DFT results

When La3MgBi5 [P63/mcm, hexagonal] is calculated with DFT-PBEsol, the G is 18 GPa and the Young's modulus (Y) is 49 GPa.

We ran r2SCAN+rVV10 on HfZr2N [Cmc21, orthorhombic] and found that its G is 80 GPa and its Young's modulus (Y) is 202 GPa.